AsNb2O10Ta (space group Pm, monoclinic), uniaxial [010] strain of -2% | DFT (r2SCAN) | electron effective mass m*: 0.76 m₀
BaO6PbSn2 (space group Amm2, orthorhombic), -1% isotropic strain within the (001) plane | PBE+D3(BJ) | electron effective mass m*: 0.24 m₀
S4Se2Sn3 (space group Cm, monoclinic) | PBE+D3(BJ) (remark: doubtful) | electron effective mass m*: 0.33 m₀
Ga6Al2P7As (space group P3m1), +1.5% biaxial strain in the (0001) plane | WC | electron effective mass m*: 0.18 m₀
O5SiW (space group Pm, monoclinic), +1% isotropic strain within the (001) plane | DFT (PBEsol) (remark: doubtful) | electron effective mass m*: 2.10 m₀
H2KO3PS (space group Cm, monoclinic), +1% isotropic strain within the (010) plane | optB88-vdW | electron effective mass m*: 0.46 m₀
O8ScTa2Y (space group P2, monoclinic), uniaxial [100] strain of +1.5% | DFT-LDA | electron effective mass m*: 2.03 m₀
BiO6Pb2Ta (space group I4/m, tetragonal) | DFT (PBE) | electron effective mass m*: 0.39 m₀
O4Sn3Zn, two-dimensional structure | DFT (r2SCAN) | electron effective mass m*: 0.84 m₀
Ga5P2As3 (space group R3m), +2.25% uniaxial strain along [11-20], other dimensions held | DFT (PBEsol) | electron effective mass m*: 0.05 m₀
S4Tl2ZnZr (space group C2/m, monoclinic) | DFT (PBE) (remark: doubtful) | electron effective mass m*: 0.71 m₀
KPb2O6I (space group Fm-3m) | DFT (PBE) | electron effective mass m*: 0.40 m₀
Cd3HgZn2S6 (space group Cm), -1.2% uniaxial strain along [100] | RPBE | electron effective mass m*: 0.15 m₀
cubic KCdF3 (space group Pm-3m), at 6 GPa | DFT-LDA | electron effective mass m*: 0.45 m₀
O4SnZn3 (space group P3m1, trigonal) | DFT (PBE) (remark: doubtful: the gap is so narrow that the bands may be inverted) | electron effective mass m*: 0.52 m₀
Y2Ge2Te5 (space group P-3m1) | rVV10 | electron effective mass m*: 0.18 m₀
Ta2O5 (space group Pmm2), +2.25% shear strain between [001] and [100] | optB88-vdW | electron effective mass m*: 0.57 m₀
AlO6Sc3 (space group Cm, monoclinic) | DFT (PBEsol) | electron effective mass m*: 1.54 m₀
In2GaAlO6 (space group Cm), +6.75% shear strain between [001] and [010] | DFT (PBEsol) | electron effective mass m*: 0.23 m₀
Mo2SSe7W2 (space group Pm, monoclinic), +1.5% isotropic strain within the (001) plane | PBE+D3(BJ) (remark: doubtful) | electron effective mass m*: 0.54 m₀
ScGaAlN3 (space group P3m1), +3.6% shear strain between [1-100] and [11-20] | DFT (PBE) | electron effective mass m*: 0.46 m₀
Al2BaO6Ti (space group P4/mmm, tetragonal) | DFT (r2SCAN) | electron effective mass m*: 1.05 m₀
Cl8TiZr (space group P2, monoclinic), +1% isotropic strain within the (001) plane | PBE+D3(BJ) (remark: doubtful) | electron effective mass m*: 5.79 m₀
matlockite-type ClFSr (space group P4/nmm, tetragonal), uniaxial [100] strain of +3% | DFT (PBEsol) | electron effective mass m*: 0.55 m₀